We ran r2SCAN on ZnSe (P63mc) (on the lattice of ZnS) and found that its effective mass of electrons is 0.15 m₀. Experimentally, unstrained ZnSe (F-43m) has an electron mass of 0.14 m_e (298 K).
We ran RPBE on CsRbCd2F6 (Fm-3m) and found that its effective mass of electrons is 0.43 m₀.